{"formula": "α-cristobalite SiO2(101) surface with 4.9 OCH3 groups per nm²", "case": "surface O atom (bonded to C and Si; 1.3 Å below the surface's top heavy atom; one of 4 alike)", "xc": "HSE06 ΔSCF on r²SCAN+rVV10 geometries", "remark": "its lab check passed, but had no case like this", "O 1s XPS binding energy on the vacuum scale with single-line experimental calibration [eV]": 537.08, "O 1s relative binding energy (substrate line set to zero) [eV]": 0.28}
{"formula": "hydroxylated monoclinic HfO2(-111), with 2.3 terminal OH and 2.3 bridging OH per nm²", "case": "O atom (in C2H7HfNO; bonded to H and Hf) of the adsorbed product of the step (O)2Hf(NMe2)2* + H2O → (O)2Hf(NMe2)(OH)* + HNMe2 (earlier: Hf(NMe2)4 binds at O-H and loses NMe2 as HNMe2, then the grafted group loses NMe2 as HNMe2 to another O-H), coverage 0.76 per nm²", "xc": "r²SCAN ΔSCF on r²SCAN+rVV10 geometries", "remark": "its lab check passed, but had no case like this; the product may have lower forms", "oxygen 1s ionisation energy referred to the adsorbate-free surface's vacuum level after calibration against a single measured line [eV]": 536.63, "O 1s relative binding energy (substrate line set to zero) [eV]": 1.43, "O 1s CLS in the initial-state approximation, relative to the substrate peak [eV]": -0.02, "ΔBE_final(O 1s) vs. substrate peak [eV]": 1.45}
{"formula": "α-Al2O3 (0001) (hydroxylated, bridging OH: 15.3 nm⁻²)", "case": "O atom (in C2H6AlO; bonded to H and Al; accepting an H bond from O) of the adsorbed product of the step O-AlEt2* + H2O → O-AlEt(OH)* + C2H6 (earlier: AlEt3 monomer binds at O-H and loses Et as C2H6), adsorbed at an areal density of 0.73/nm²", "xc": "PBEsol ΔSCF on r²SCAN+rVV10 geometries", "remark": "its lab check passed, but had no case like this; the product may have lower forms", "oxygen 1s ionisation energy referred to the adsorbate-free surface's vacuum level after calibration against a single measured line [eV]": 535.92, "O 1s relative binding energy (substrate line set to zero) [eV]": 1.58}